{"compound": "(221)-oriented Y8C3O2 surface", "space_group": "C2/m", "method": "LDA", "surface formation energy [J m-2]": 1.10}
{"compound": "(121)-oriented Mn2YB6 surface", "space_group": "Immm", "system": "without spin polarization", "method": "r2SCAN", "surface formation energy [J m-2]": 2.09}
{"compound": "(11-1)-oriented Bi7Al8MoB16O48 surface", "space_group": "C2", "method": "r2SCAN", "remark": "may be polar", "surface formation energy [J m-2]": 0.94}
{"compound": "(111)-oriented Ga7PdFe8Te8O48 surface", "space_group": "C2", "method": "r2SCAN", "surface formation energy [J m-2]": 1.03}
{"compound": "(010)-oriented CdKGe surface", "space_group": "P21/c", "method": "r2SCAN", "surface formation energy [J m-2]": 0.41}
{"compound": "(411)-oriented K2N2O5 surface", "space_group": "Ima2", "method": "r2SCAN", "surface formation energy [J m-2]": 0.16}
{"compound": "(211)-oriented Heusler AlHfNi2 surface", "space_group": "Fm-3m", "system": "without spin polarization", "method": "PBEsol", "surface formation energy [J m-2]": 2.30}
{"compound": "(100)-oriented RhNiSb6 surface", "space_group": "C2/m", "system": "without spin polarization", "method": "r²SCAN+rVV10", "surface formation energy [J m-2]": 0.84}
{"compound": "(20-3)-oriented Th4Ge3N2 surface", "space_group": "C2/m", "method": "r2SCAN", "surface formation energy [J m-2]": 0.96}
{"compound": "Nb3Te4", "space_group": "P63/m", "system": "(12-30) surface", "method": "r²SCAN+rVV10", "surface formation energy [J m-2]": 0.78}
{"compound": "(0001)-oriented Pd3Mo surface", "space_group": "R-3m", "method": "r2SCAN", "surface formation energy [J m-2]": 1.39}
{"compound": "(10-13)-oriented Ni3MnGe2 surface", "space_group": "P63/mmc", "method": "r2SCAN", "surface formation energy [J m-2]": 1.38}
{"compound": "(211)-oriented Ga2AsSe surface", "space_group": "P4/mmm", "method": "r2SCAN", "surface formation energy [J m-2]": 0.31}
{"compound": "(20-1)-oriented monoclinic TaBiBa2O6 surface", "method": "r²SCAN+rVV10", "surface formation energy [J m-2]": 0.91}
{"compound": "ZrNb2Tc", "space_group": "Immm", "system": "(013) surface", "method": "r2SCAN", "surface formation energy [J m-2]": 2.43}
{"compound": "Gd2Si2O7", "space_group": "Pnma", "system": "(310) surface", "method": "r2SCAN", "surface formation energy [J m-2]": 1.22}
{"compound": "(10-17)-oriented Ni6ScGe4 surface", "space_group": "R-3m", "method": "r2SCAN", "surface formation energy [J m-2]": 1.34}
{"compound": "LaRu4Sb12", "space_group": "Im-3", "system": "(301) surface", "method": "r2SCAN", "surface formation energy [J m-2]": 1.07}
{"compound": "(100)-oriented GaLiS2 surface", "space_group": "Pna21", "method": "r2SCAN", "surface formation energy [J m-2]": 0.56}
{"compound": "Ba5Sc6O14", "space_group": "Cmc21", "system": "(001) surface", "method": "r2SCAN", "remark": "may be polar", "surface formation energy [J m-2]": 0.87}
{"compound": "Nb4ZnSi", "space_group": "P4/mcc", "system": "(101) surface", "method": "r2SCAN", "surface formation energy [J m-2]": 2.43}
{"compound": "Ti2GaSb3", "space_group": "P-4m2", "system": "(110) surface", "method": "r2SCAN", "surface formation energy [J m-2]": 0.95}
{"compound": "(102)-oriented Pt2LaSi2 surface", "space_group": "P4/nmm", "method": "r²SCAN+rVV10", "surface formation energy [J m-2]": 1.66}
{"compound": "(001)-oriented Y3Ge2 surface", "space_group": "P4/mbm", "method": "r2SCAN", "surface formation energy [J m-2]": 1.30}
{"compound": "(20-21)-oriented SnY3N2 surface", "space_group": "P63/mmc", "method": "r2SCAN", "surface formation energy [J m-2]": 1.25}
{"compound": "(111)-oriented MoLiRb2Cl6 surface", "space_group": "Fm-3m", "method": "r²SCAN+U+rVV10", "remark": "may be polar", "surface formation energy [J m-2]": 0.46}
{"compound": "(1-11)-oriented AuBi24Sb7S48 surface", "space_group": "P1", "method": "r²SCAN+rVV10", "remark": "may be polar", "surface formation energy [J m-2]": 0.46}
{"compound": "(221)-oriented AlTa3 surface", "space_group": "Pm-3n", "method": "r²SCAN+rVV10", "surface formation energy [J m-2]": 2.64}
{"compound": "(331)-oriented C15 Al2Ca surface", "space_group": "Fd-3m", "method": "r2SCAN", "surface formation energy [J m-2]": 1.00}
{"compound": "(100)-oriented CoZr2P surface", "space_group": "P21/m", "method": "r²SCAN+rVV10", "surface formation energy [J m-2]": 2.00}
{"compound": "(211)-oriented ReTaHf surface", "space_group": "Imma", "method": "r2SCAN", "surface formation energy [J m-2]": 3.08}
{"compound": "BeAl2SiN4", "space_group": "Pmn21", "system": "(010) surface", "method": "r2SCAN", "surface formation energy [J m-2]": 2.40}